Computed values

bare Mo(110) surface, reaction [C4H7O]* + HfCl4 → Cl* + [C4H7O]HfCl3* at a full inhibitor layer of butanal (bound by butanal → C4H7O* + ½ H2; 5.9 per nm²), slab cell with a surface area of 1.54 nm² by r2SCAN+rVV10 (remark: an unconfirmed saddle) => Bader charge of the reacting Mo atom at the transition state 0.20 e, Bader charge of the reacting O atom at the transition state -1.18 e, Bader charge of the reacting Hf atom at the transition state 2.43 e, Bader charge of the reacting Cl atom at the transition state -0.65 e